DFT results

| Crystal | Symmetry | Functional | Result |
|---|---|---|---|
| orthorhombic Cs2 Pd2 Pt1 Se4 | Fmmm, no. 69 | MACE-MPA-0 (machine-learned potential) | shear modulus (Hill average) 7.21 GPa; Young's modulus (Hill average) 19.20 GPa; highest zone-centre vibration of the computed cell 232.2 cm⁻¹; energy of mixing from Cs2Pd3Se4 and Cs2Pt3Se4 in the Fmmm structure -8.587 meV/atom; Poisson's ratio (Hill average) 0.332; longitudinal speed of sound in a polycrystal 2.189 km/s |
| Sn2Ge2SeTe3 | Cm | DFT (PBE) | shear modulus (Hill average) 18.36 GPa; Young's modulus (Hill average) 45.77 GPa; Poisson's ratio (Hill average) 0.246; longitudinal speed of sound in a polycrystal 3.035 km/s; transverse speed of sound in a polycrystal 1.761 km/s |
| Pt6CoNiGe4Si4 | Cm | PET-OMat-S (machine-learned potential) | shear modulus (Hill average) 55.86 GPa; Young's modulus (Hill average) 149.9 GPa; highest zone-centre vibration of the computed cell 414.0 cm⁻¹; energy of mixing from Pt3NiGe2Si2 and Pt3CoGe2Si2 in the Pm structure 0.617 meV/atom |
| monoclinic Ga1 In3 S1 Se3 | Cm, no. 8 | SevenNet-l3i5+D3(BJ) (machine-learned potential) | shear modulus (Hill average) 11.88 GPa; Young's modulus (Hill average) 31.51 GPa; Poisson's ratio (Hill average) 0.326 |
| tetragonal ordered Si0.5Ge2.5N4 | I-4, no. 82 | DFT (PBEsol) | shear modulus (Hill average) 106.4 GPa; Young's modulus (Hill average) 271.8 GPa; highest zone-centre vibration of the computed cell 864.9 cm⁻¹; energy of mixing from Si3N4 and Ge3N4 in the I-43d structure 3.091 meV/atom |
| triclinic K1 Li6 Na1 O8 Pb2 | P1, no. 1 | DFT (PBEsol) | shear modulus (Hill average) 30.87 GPa; Young's modulus (Hill average) 79.53 GPa; highest zone-centre vibration of the computed cell 594.7 cm⁻¹; Poisson's ratio (Hill average) 0.288; longitudinal speed of sound in a polycrystal 4.563 km/s; transverse speed of sound in a polycrystal 2.489 km/s |
| TaMo2 | Cmcm | EAM (force field) | shear modulus (Hill average) 100.5 GPa; Young's modulus (Hill average) 264.1 GPa |
| CdCoSn2O6 | R3 | SevenNet-0 (machine-learned potential) | shear modulus (Hill average) 39.31 GPa; Young's modulus (Hill average) 107.7 GPa; highest zone-centre vibration of the computed cell 588.1 cm⁻¹; energy of mixing from CoSnO3 and CdSnO3 in the R-3 structure 14.19 meV/atom; Poisson's ratio (Hill average) 0.370; longitudinal speed of sound in a polycrystal 5.360 km/s |
| trigonal C1 N1 Ti1 W1 | P3m1, no. 156 | MACE-MPA-0 (machine-learned potential) | shear modulus (Hill average) 75.70 GPa; Young's modulus (Hill average) 209.2 GPa; elastic constant C11 502.7 GPa; elastic constant C12 199.6 GPa; elastic constant C13 179.7 GPa; elastic constant C33 524.9 GPa |
| cubic Ag1 Pb1 | Pm-3m, no. 221 | PET-OMat-S (machine-learned potential) | shear modulus (Hill average) 5.68 GPa; Young's modulus (Hill average) 16.36 GPa; elastic constant C11 48.53 GPa; elastic constant C12 45.73 GPa; elastic constant C44 12.98 GPa; Poisson's ratio (Hill average) 0.442 |
| orthorhombic C1 Mo1 W1 | Pna21, no. 33 | MACE-MPA-0 (machine-learned potential) | shear modulus (Hill average) 128.0 GPa; Young's modulus (Hill average) 340.9 GPa; Poisson's ratio (Hill average) 0.332; longitudinal speed of sound in a polycrystal 6.295 km/s; transverse speed of sound in a polycrystal 3.159 km/s; elastic Debye temperature 453.4 K |
| rhombohedral Al4 In1 Lu3 O12 | R3, no. 146 | SevenNet-l3i5 (machine-learned potential) | shear modulus (Hill average) 92.36 GPa; Young's modulus (Hill average) 231.0 GPa; highest zone-centre vibration of the computed cell 715.9 cm⁻¹; energy of mixing from LuAlO3 and InAlO3 in the R3c structure 3.872 meV/atom; Poisson's ratio (Hill average) 0.251; longitudinal speed of sound in a polycrystal 6.077 km/s |
| WMoCo6 | P-6m2 | SevenNet-l3i5 (machine-learned potential) | shear modulus (Hill average) 85.49 GPa; Young's modulus (Hill average) 230.7 GPa; elastic constant C11 377.0 GPa; elastic constant C12 207.1 GPa; elastic constant C13 168.4 GPa; elastic constant C33 453.9 GPa |
| zinc blende AlP | - | PBE+D4 | shear modulus (Hill average) 47.43 GPa; Young's modulus (Hill average) 120.9 GPa; elastic constant C11 131.3 GPa; elastic constant C12 68.27 GPa; elastic constant C44 62.38 GPa; Poisson's ratio (Hill average) 0.274 |
| trigonal Fe6 Ge2 Si3 Sn1 | P3m1, no. 156 | PET-OMat-S (machine-learned potential) | shear modulus (Hill average) 75.07 GPa; Young's modulus (Hill average) 192.6 GPa; highest zone-centre vibration of the computed cell 422.7 cm⁻¹; energy of mixing from Fe2GeSi and Fe2SnSi in the P-6m2 structure 9.111 meV/atom |
| orthorhombic Cd8 Mg1 Pd2 Pt2 Zn3 | Fmm2, no. 42 | PET-OMAD-S (machine-learned potential) | shear modulus (Hill average) 40.27 GPa; Young's modulus (Hill average) 106.9 GPa; highest zone-centre vibration of the computed cell 268.6 cm⁻¹; energy of mixing from PdPtCd4Zn2 and PdPtCd4Mg2 in the Pmm2 structure -4.899 meV/atom |